{"compound": "ScZrPtPd", "space_group": "No. 216", "method": "PET-OMAD-S (machine-learned potential)", "longitudinal speed of sound in a polycrystal [km/s]": 4.170, "transverse speed of sound in a polycrystal [km/s]": 1.583, "elastic Debye temperature [K]": 204.9}
{"compound": "Fr2PdH6", "space_group": "No. 225", "method": "PET-MAD-S 1.6 (machine-learned potential)", "volume [Å³/atom]": 23.6}
{"compound": "BaSr", "system": "(10-10)-oriented slab, approximately 11 Å thick", "method": "rMS-RPBEl", "density of states within about 0.2 eV of the Fermi level [states/eV per atom]": 1.720}
{"compound": "TlCO2H", "system": "(001)-oriented slab, about 9 Å thick, with selenium in place of the outermost oxygen", "method": "HSE", "theoretical smallest direct gap [eV]": 3.021}
{"compound": "FePd2Pt2", "space_group": "No. 8", "method": "LDA+SOC", "net magnetic moment [μB/atom]": 0.79}
{"compound": "Sc3PtZn3Si2", "space_group": "No. 189", "method": "MACE-MPA-0 (machine-learned potential)", "remark": "without LO-TO splitting", "highest zone-center phonon frequency [cm-1]": 249}
{"compound": "Cd2Zn4S3Te3", "space_group": "No. 156", "system": "Ag substitutional on Cd (AgCd) (next to 3 S and 1 Te), substitution level 1/8", "method": "GGA-PBEsol", "remark": "doubtful", "net spin moment of the cell [μB]": 0.370, "largest spin moment on one atom [μB]": 0.062}
{"compound": "SnZnHg2S4", "space_group": "No. 111", "method": "GW (G₀W₀@r²SCAN)", "theoretical band gap [eV]": 0.82}
{"compound": "MgAu2AgAl2", "space_group": "P-3m1", "system": "(10-10) surface, 3.9 Å film", "method": "BLYP", "remark": "doubtful: it includes the strain energy of another functional's geometry", "surface energy [J/m2]": 0.67}
{"compound": "Nb3B4", "space_group": "No. 12", "method": "HSE", "density of states within about 0.4 eV of the Fermi level [states/eV per atom]": 0.249}
{"compound": "Nb2Mo3", "space_group": "No. 166", "system": "neutral Mo vacancy (VMo) (next to 4 Mo and 4 Nb), 35-atom supercell, Nb-rich conditions", "method": "GGA-PBEsol", "formation energy [eV]": 3.78}
{"compound": "KSrBrI2", "space_group": "No. 63", "system": "S substitutional on Br (SBr), 16.7% S doping", "method": "PBEsol+SOC", "net spin moment of the cell [μB]": 0.986, "largest spin moment on one atom [μB]": 0.459, "largest orbital moment on one atom, in size [μB]": 0.025}
{"compound": "CaFeC(100) slab", "space_group": "No. 129", "system": "12.0 Å slab", "method": "GGA-PBEsol", "surface energy [J/m2]": 1.66}
{"compound": "KCuTe(11-20) slab", "space_group": "No. 194", "system": "4.4 Å slab", "method": "GGA-PBEsol", "ionization energy [eV]": 3.98}
{"compound": "Pb3S2Te", "space_group": "C2/m", "method": "r²SCAN", "volume [Å³/atom]": 29.4}
{"compound": "W3Ru", "space_group": "No. 223", "system": "Nb substitutional on W (NbW), substitution level 1/24", "method": "MS0", "remark": "doubtful: it includes the strain energy of another functional's geometry", "substitution energy [eV]": -0.49}
{"compound": "Mn2GeI6", "space_group": "No. 162", "system": "2D form, layer count 1", "method": "HSE", "remark": "not the ground state", "ionization energy [eV]": 6.38}
{"compound": "Sc5Ir4Ga", "space_group": "No. 123", "method": "r²SCAN", "volume [Å³/atom]": 17.0}
{"compound": "TaSi2", "space_group": "No. 153", "system": "Mn substitutional on Ta (MnTa), substitution level 1/9", "method": "SCAN+rVV10", "density of states within about 0.4 eV of the Fermi level [states/eV per atom]": 0.290}
{"compound": "La2Au", "space_group": "Pnma", "method": "HSE", "theoretical band gap [eV]": 0.00}
{"compound": "TaCuZn2", "space_group": "No. 65", "method": "HSE", "density of states within about 0.4 eV of the Fermi level [states/eV per atom]": 0.309}
{"compound": "TiMo7", "space_group": "No. 123", "system": "neutral Ti on the Mo site (TiMo) (site 4 of 4), supercell size: 32 atoms", "method": "GGA-PBEsol", "density of states within about 0.4 eV of the Fermi level [states/eV per atom]": 0.593}
{"compound": "Ag4Cu3Al(11-20) slab", "space_group": "No. 160", "system": "5.6 Å slab", "method": "r²SCAN", "surface energy [J/m2]": 1.14}
{"compound": "NiCuAl3", "space_group": "R3m", "system": "(11-20) surface, 6.9 Å film", "method": "HSE", "remark": "doubtful", "density of states within about 0.2 eV of the Fermi level [states/eV per atom]": 0.328}
{"compound": "Ni2B", "space_group": "No. 62", "system": "neutral Ni vacancy (VNi) (15-fold site), supercell size: 24 atoms", "method": "r²SCAN+rVV10", "density of states within about 0.4 eV of the Fermi level [states/eV per atom]": 0.534}
{"compound": "MoCuAl4", "space_group": "P4/mmm", "system": "(101) surface, 13.5 Å film", "method": "HISS", "remark": "doubtful: the cells may differ in a second way, such as a distortion that only some of them made, so their differences needn't come from the stated change", "density of states within about 0.2 eV of the Fermi level [states/eV per atom]": 0.397}
{"compound": "SrCuTeO6", "space_group": "No. 149", "system": "neutral O vacancy (VO), 27-atom host supercell, chemical potentials taken from the elemental phases", "method": "r²SCAN", "remark": "doubtful: the cells may differ in a second way, such as a distortion that only some of them made, so their differences needn't come from the stated change", "formation energy [eV]": 0.07}
{"compound": "Au2Sn(101) slab", "space_group": "No. 139", "system": "13.6 Å slab", "method": "GGA-PBEsol", "theoretical band gap [eV]": 0.00}
{"compound": "Ga2AsSb", "space_group": "Pmn21", "system": "(110) surface, 8.1 Å film", "method": "r²SCAN", "surface energy [J/m2]": 0.78}
{"compound": "In5Al(100) slab", "space_group": "No. 65", "system": "10.1 Å slab", "method": "r²SCAN+SOC", "remark": "doubtful", "work function [eV]": 3.87}
{"compound": "Rh6In3B2Sn2", "space_group": "No. 189", "system": "neutral Rh vacancy (VRh), 26-atom host supercell, chemical potentials taken from the elemental phases", "method": "r²SCAN", "formation energy [eV]": 1.94}
{"compound": "MgCu3Ga2(10-10) slab", "space_group": "No. 194", "system": "3.6 Å slab", "method": "HSE", "remark": "doubtful: it includes the strain energy of another functional's geometry", "surface energy [J/m2]": 1.22}